Simulation summary

tetragonal BaCu2O2 (space group I4_1/amd) | DFT (r2SCAN) (remark: without LO-TO splitting) | top zone-centre optical mode 612 cm-1
Cs4Cu4Te3Se (space group Cm), -4.5% uniaxial strain along [100], other dimensions held | DFT (PBEsol) (remark: without LO-TO splitting) | top zone-centre optical mode 314 cm-1